DFT results

When TlHg<sub>4</sub>SbTe<sub>3</sub> (P-43m, cubic) is calculated with a learned potential, on a structure that the potential relaxed and DFT didn't, the volume by a learned potential, on a structure that it relaxed and DFT didn't is 33.08 Å³ per atom, the formation energy by a learned potential, on a structure that it relaxed and DFT didn't is -0.066 eV per atom and the energy above rivals by a learned potential, on a structure that it relaxed and DFT didn't is 89 meV per atom.

We ran a learned potential, on a structure that the potential relaxed and DFT didn't on InWO<sub>4</sub> (C2/m, monoclinic) and found that its volume by a learned potential, on a structure that it relaxed and DFT didn't is 11.77 Å³ per atom, its formation energy by a learned potential, on a structure that it relaxed and DFT didn't is -2.045 eV per atom and its energy above rivals by a learned potential, on a structure that it relaxed and DFT didn't is 10 meV per atom.